PBEsol on rescaled r2SCAN geometries gives a free-standing (111) slab, 0.61 nm thick, of cubic CoSi2 (space group Fm-3m) (6-atomic-layer slab, Si-terminated on both sides, unrelaxed spacing of 0.77 Å to the subsurface Co layer, ordered O adlayer of 8.2 atoms/nm² on the top surface) a DOS at EF per conductor atom of 0.603 states/(eV atom).
PBEsol on rescaled r2SCAN geometries predicts that a free-standing 1.43 nm thick (100) film of Cu (space group Fm-3m) (8 atomic layers) has a N(EF) of 0.299 states/(eV atom).
PBEsol on rescaled r2SCAN geometries predicts that a free-standing [100] NW (diameter 0.8 nm) of tetragonal TaAs (space group I41md) (wire stoichiometry Ta5As5, 10 atoms in the 1D unit cell) has a N(EF) of 0.154 states/(eV atom).
LDA on PBEsol geometries predicts that antisite disorder in Al3Nb (space group I4/mmm) (D022 structure, long-range order parameter 0.00, where 1 is ordered and 0 random) (remark: a cell changed shape, which a film might not allow) has a N(EF) of 0.52 states/(eV atom) and an energy per atom relative to the perfect crystal of 0.290 eV atom⁻¹.
GGA-PBEsol gives a free-standing 0.96 nm diameter [100] nanowire of CoAl (space group Pm-3m) (18 atoms per repeat, as Al9Co9) a N(EF) of 0.595 states/(eV atom).
LDA on PBEsol geometries predicts that anti-site disordering in monoclinic CuAl (space group C2/m) (long-range order parameter S = 0.00, with 1 fully ordered and 0 fully disordered) (remark: the lattice partly rebuilt itself on relaxing; a cell changed shape, which a film might not allow; not fully relaxed) has a N(EF) of 0.27 states/(eV atom) and an energy per atom relative to the perfect crystal of 0.138 eV atom⁻¹.
LDA on PBEsol geometries gives randomly distributed Rh_Si substitutional defects in orthorhombic RhSi (space group Pnma) (defect-to-lattice-site ratio 6.0:100, corresponding to 12% of the silicon positions) (remark: many defects may have changed form on relaxing; a cell changed shape, which a film might not allow) a N(EF) of 0.45 states/(eV atom).
PBEsol on rescaled r2SCAN geometries gives a free-standing 0.68 nm thick (110) film of MoSi2 (space group I4/mmm) (3 atomic layers, with 5.6 F atoms/nm² adsorbed in an ordered layer on the top face) a DOS at EF per conductor atom of 0.591 states/(eV atom).
r2SCAN on PBEsol geometries predicts that randomly located oxygen interstitial defects (O_i) in orthorhombic IrSi (space group Pnma) (defect-to-lattice-site ratio 6.0:100) has a N(EF) of 0.28 states/(eV atom).
LDA on PBEsol geometries predicts that randomly placed Cl atoms on N sites in TaN (space group P-6m2) (11.8 per 100 lattice sites, or 24% of the N sites) (remark: the lattice partly rebuilt itself on relaxing; a cell changed shape, which a film might not allow; not fully relaxed) has a N(EF) of 0.35 states/(eV atom).
PBEsol on rescaled r2SCAN geometries predicts that a free-standing (110) slab, 0.65 nm thick, of cubic ZrN (space group Fm-3m) (4 ML thick) (remark: functionals differ widely on its moments) has a N(EF) of 0.361 states/(eV atom).
GGA-PBEsol predicts that randomly placed O atoms on C sites in TaC (space group Fm-3m) (5.8 per 100 lattice sites, or 12% of the C sites) has a N(EF) of 0.33 states/(eV atom).
RPBE on rescaled r2SCAN geometries gives a free-standing [001] NW (diameter 0.55 nm) of orthorhombic TiSi2 (space group Cmcm) (wire stoichiometry Ti2Si4, 6 atoms in the 1D unit cell) a N(EF) of 0.592 states/(eV atom).
PBEsol on rescaled r2SCAN geometries gives a free-standing (111) slab, 0.92 nm thick, of tetragonal TiAl (space group P4/mmm) (4 atomic layers thick, indices refer to the four-atom unit cell) (remark: functionals differ widely on its moments) a N(EF) of 1.10 states/(eV atom).
PBEsol on rescaled r2SCAN geometries predicts that a free-standing (0001) slab, 3.98 nm thick, of hexagonal MoP (space group P-6m2) (atomic layers: 25, termination: Mo on both faces) has a N(EF) of 0.482 states/(eV atom).
PBEsol on rescaled r2SCAN geometries gives a free-standing [110] NW (diameter 1.52 nm) of cubic Au (space group Fm-3m) (30-atom repeat unit) a N(EF) of 0.287 states/(eV atom).
PBEsol + non-self-consistent spin-orbit coupling on rescaled r2SCAN geometries gives a free-standing (111) slab, 2.22 nm thick, of cubic Ir (space group Fm-3m) (10 ML thick) a N(EF) of 1.04 states/(eV atom).
r2SCAN on PBEsol geometries gives anti-site disordering in tetragonal Os2Al3 (space group I4/mmm) (long-range order parameter 0.75, where 1 is ordered and 0 random, begun with parallel moments) (remark: this functional tends to overestimate metals' moments) a N(EF) of 0.31 states/(eV atom) and an energy per atom relative to the perfect crystal of 0.184 eV atom⁻¹.
PBEsol on rescaled r2SCAN geometries predicts that a free-standing (110) slab, 2.92 nm thick, of cubic W (space group Im-3m) (13 ML thick) has a N(EF) of 0.546 states/(eV atom).
r²SCAN gives a free-standing 0.63 nm diameter [110] nanowire of Ta (space group Im-3m) (8 atoms per repeat) (remark: magnetic here, unlike the bulk, perhaps spuriously; functionals differ widely on its moments; its moments gain little, and may vanish with more k-points) a N(EF) of 0.617 states/(eV atom).
PBEsol on rescaled r2SCAN geometries predicts that a free-standing 0.83 nm diameter [100] nanowire of IrAl (space group Pm-3m) (12 atoms per repeat, as Al6Ir6) has a N(EF) of 0.397 states/(eV atom).
r²SCAN gives a free-standing (0001) slab, 0.42 nm thick, of hexagonal VSi2 (space group P6222) (2 ML thick) (remark: magnetic here, unlike the bulk, perhaps spuriously) a N(EF) of 0.143 states/(eV atom).
PBEsol on rescaled r2SCAN geometries predicts that a free-standing 0.8 nm diameter [100] nanowire of WSi2 (space group I4/mmm) (12 atoms per repeat, as W4Si8) has a N(EF) of 0.641 states/(eV atom).
r2SCAN on PBEsol geometries gives randomly distributed Pt_Ni substitutional defects in orthorhombic NiSi (space group Pnma) (defect-to-lattice-site ratio 12.0:100, corresponding to 24% of the nickel positions) a N(EF) of 0.26 states/(eV atom).
GGA-PBEsol predicts that randomly placed Ti vacancies in TiN (space group Fm-3m) (5.8 per 100 lattice sites, or 12% of the Ti sites) has a N(EF) of 0.30 states/(eV atom).
GGA-PBEsol gives randomly placed interstitial H atoms in CoSi (space group P213) (3.1 per 100 lattice sites) a N(EF) of 0.16 states/(eV atom).
RPBE on rescaled r2SCAN geometries gives a free-standing (010) slab, 0.91 nm thick, of orthorhombic TiSi (space group Pnma) (5 ML thick) a N(EF) of 0.342 states/(eV atom).
r2SCAN on PBEsol geometries predicts that randomly located nitrogen interstitial defects (N_i) in cubic NiSi2 (space group Fm-3m) (defect-to-lattice-site ratio 12.1:100) (remark: not fully relaxed) has a N(EF) of 0.21 states/(eV atom).
PBEsol on rescaled r2SCAN geometries predicts that a free-standing (110) slab, 0.63 nm thick, of cubic RuAl (space group Pm-3m) (3-atomic-layer slab, ordered H adsorption on the top side at a coverage of 7.9 × 10¹⁴ atoms/cm²) (remark: functionals differ widely on its moments) has a DOS at EF per conductor atom of 0.927 states/(eV atom).
r2SCAN on PBEsol geometries gives non-crystalline Pd2Si (melted and then quenched) (remark: a learned potential made the glass) a DOS at the Fermi level of 0.29 states/(eV atom) and an energy above the P-62m crystal of 0.141 eV/atom.
LDA on PBEsol geometries gives non-crystalline OsSi (melted and then quenched) (remark: not fully relaxed; a learned potential made the glass) a DOS at the Fermi level of 0.42 states/(eV atom) and an energy above the Pm-3m crystal of 0.274 eV/atom.
r2SCAN on rescaled PBEsol geometries gives a free-standing [100] NW (diameter 0.59 nm) of cubic Co (space group Fm-3m) (9-atom repeat unit) (remark: another spin state competes) a N(EF) of 1.02 states/(eV atom).